Calculated properties

According to ωB97M-V/C-PCM//B3LYP-D4, HF-induced Si–Si bond scission in the silicon model cluster Si(SiH3)(OH)2–SiH3 in the aqueous phase (2 additional explicit H₂O, etchant at 1 mol L⁻¹, associative reaction path) (remark: this method missed its lab check) has a free energy of activation ΔG_act (25 °C, max. rise from reactants or any prior minimum) of 92.1 kJ/mol and a log10 k (Eyring, per bond, k in s⁻¹, 25 °C, 1 M etchant) of -3.3.